Simulation summary

At the r2SCAN+U level, orthorhombic BaFe<sub>3</sub>Mn<sub>3</sub>O<sub>11</sub> in Cmcm shows a conduction-band effective mass along a of 3.1 m₀, an electron effective mass m<sub>e</sub>* along the b direction of 3.9 m₀ and a c-axis electron effective mass of 4.0 m₀.